formula, system, functional, remark, isotropic ¹⁷O hyperfine coupling [MHz], principal ¹⁷O hyperfine value (smallest in size) [MHz], principal ¹⁷O hyperfine value (middle in size) [MHz], principal ¹⁷O hyperfine value (largest in size) [MHz]
amorphous InGaZnO4 of low density (5.24 g/cm³), "O atom (neighbours Zn at 2.03 Å (which has 4 O), Zn at 2.05 Å (4 O), In at 2.16 Å (5 O), In at 2.26 Å (5 O); 2.39 Å from the defect) at interstitial H (charge 0; as H on metal; nearest metals Zn at 1.7 Å, Zn at 1.8 Å, In at 3.0 Å, Zn at 3.1 Å and Ga at 3.5 Å)", LAK on r²SCAN geometries, a learned potential made the glass; the structure isn't a minimum in HSE06; this form is never the stable one in HSE06, -45.1, -22.8, -23.3, -89.3